When Re_Ga in beta-gallium oxide (C2/m, No. 12) (4i lattice site, nearest-neighbour shell of 6 O atoms, mean separation 2.00 Å) is calculated with r²SCAN with HSE06 band edges, the ZPL position for electron capture by a center of charge +2 is 2.38 eV, the lattice reorganization energy λ (e⁻ capture, initial q = +2) is 0.81 eV, the mean phonon energy ħω for electron capture at q = +2 is 82 meV, the Huang–Rhys factor S (lower bound, electron capture, q = +2) is 9.9, the classical NMP barrier (e⁻ capture, initial charge state +2) is 0.77 eV and the spectral width of the emission at room temperature (e⁻ capture, initial q = +2) is 0.63 eV.